Simulation summary

With HSE06-D3(BJ)//r2SCAN+rVV10, we obtain for the reaction SiCl2(g) + CH3* → CH2(SiHCl2)* (insertion in a surface bond) at a surface C atom on otherwise H-covered (000-1) surface of 4H-SiC (H on an adjacent C, 0.98 nm² surface cell) (remark: not checked against measurements) a ΔE<sub>ads</sub> before reaction (negative if bound) of -0.47 eV and an energy of the product relative to the separated reactants of -1.73 eV.
With HSE06-D3(BJ)//r2SCAN+rVV10, we obtain for the etch step Cl2(g) → Cl (on a further Si and a further Si) + Cl (on a further Si), with the surface's Si-Si parted (the first reaction of Cl2 near the Si-Si back bond of (*Si)SiCl3; once the site has reacted with 2 HCl) on Si(100)-(2×1) slab fully H-capped at the dimers, one H per dimer atom (1.18 nm² slab cell) (remark: not checked against measurements) an adsorption energy of the reactant in the initial state, negative when bound of -0.28 eV and an E(product) − E(separated reactants) of -0.67 eV.
With rev-vdW-DF2//r2SCAN+rVV10, we obtain for the etch step (*O)2SiF2 + FNO(g) → (*O)SiF3 + *ONO (FNO breaking the Si-O back bond) on SiO<sub>2</sub> (amorphous, F coverage 4.1 nm⁻²) (attack on the 1.61 Å bond of the Si with pre-reaction bonds to F (1.56, 1.58 Å) and O (1.60, 1.61 Å), in a cell of 1.45 nm²) (remark: not checked against measurements; one patch of a glass that a learned potential made; one site of one small amorphous model; the surface is metastable, as it has a lower form) an energy of adsorption before reaction (negative = favourable) of -0.29 eV, an E(product) − E(separated reactants) of -0.06 eV and a relative energy of the product at the best site found (separated reactants as zero) of -0.14 eV.
With RPBE//r2SCAN+rVV10, we obtain for the reaction Si-H* + WF6 → Si-WF5* + HF (ligand exchange on a hydrogen-ended surface) on Si0.5Ge0.5(100)-(2×1), with one H on each dimer atom (1.22 nm² cell) (remark: not checked against measurements; one random arrangement of the alloy) a ΔE<sub>ads</sub> before reaction (negative if bound) of 0.22 eV, a reaction energy from separated reactants to separated products of 1.48 eV, a reaction energy from separated reactants to adsorbed products, before desorption of 1.66 eV and a desorption energy of the gas-phase product of -0.18 eV.
Calculations on the reaction O-Hf(NEtMe)3* + O3 → O-Hf(NEtMe)2(NMeCHMe-OOOH)* (oxidant's insertion; following O-H* + Hf(NEtMe)4 → O-Hf(NEtMe)3* + HNEtMe; the grafted Hf is bonded to two O of the surface) on hydroxylated monoclinic HfO2(-111), with 2.3 terminal OH and 2.3 bridging OH per nm² (1.31 nm² cell) with r2SCAN+rVV10 (remark: not checked against measurements; an electron probably moves on adsorption; its electronic state is in doubt; other bonds change too; the surface has already gained unpaired spins) yield a ΔE<sub>ads</sub> before reaction (negative if bound) of -1.76 eV.
With r2SCAN+rVV10, we obtain for the reaction N-H* + WCl5 → N-WCl4* + HCl (first ligand exchange) on β-Si<sub>3</sub>N<sub>4</sub>(0001), surface coverage 6.0 NH<sub>2</sub> nm⁻² and 6.0 NH nm⁻² (in-plane supercell area 1.50 nm²) (remark: not checked against measurements) a ΔE<sub>ads</sub> before reaction (negative if bound) of -1.57 eV and a reaction energy from separated reactants to adsorbed products, before desorption of -1.07 eV.
With HSE06-D3(BJ)//r2SCAN+rVV10, we obtain for the etch step (*Ge)2(*GeCl)GeCl + H2O(g) → (*Ge)2GeCl(OH) + *GeHCl (H2O breaking the Ge-Ge dimer bond) on Ge(100)-(2×1), with one Cl on each dimer atom (1.28 nm² cell) (remark: not checked against measurements) an energy of adsorption before reaction (negative = favourable) of -0.31 eV, an E(product) − E(separated reactants) of 0.69 eV and a relative energy of the product at the best site found (separated reactants as zero) of 0.56 eV.
With RPBE//r2SCAN+rVV10, we obtain for the reaction PH3(g) → PH2* + H* (dissociative adsorption) at the two atoms of one dimer (bare Si and bare Si) on clean Si(001)-2×1 with a single P atom at the nearest non-bonded equivalent surface site (in-plane supercell area 2.36 nm²) (remark: not checked against measurements; the adsorbed state is at another site) a ΔE<sub>ads</sub> before reaction (negative if bound) of -0.73 eV.
With rev-vdW-DF2//r2SCAN+rVV10, we obtain for the reaction H2O → OH* + H* (dissociative adsorption) on bare surface of amorphous InGaZnO<sub>4</sub> (A<sub>cell</sub> = 1.16 nm²) (remark: not checked against measurements; one patch of a glass that a learned potential made) a pre-reaction adsorption energy (negative = energetically favorable) of -1.28 eV, an energy of reaction from isolated reactants to product of -1.27 eV and a reaction energy (from the separated reactants to the product, at the best site found) of -1.47 eV.
Calculations on the etch step CHF3(g) → CHF2 (on 1 O) + F (on 2 Zn) (CHF3 breaking its C-F bond) on bare wurtzite ZnO(10-10) (1.34 nm² cell) with r2SCAN+rVV10 (remark: not checked against measurements) yield an energy of adsorption before reaction (negative = favourable) of -0.62 eV and an E(product) − E(separated reactants) of -1.16 eV.
Calculations on the ligand transfer F* + SiCl2(CH3)2 → Cl* + SiFCl(CH3)2, which hands Cl to a top Ga atom (originally bonded to 5 F) on GaF3(01-12) at its fivefold site (2.01 nm² cell) with ωB97M-V//r2SCAN+rVV10 (remark: not checked against measurements) yield an adsorption energy of the reactant in the initial state, negative when bound of -1.06 eV and a reaction energy from the separated reactants to the adsorbed products, before desorption of -1.64 eV.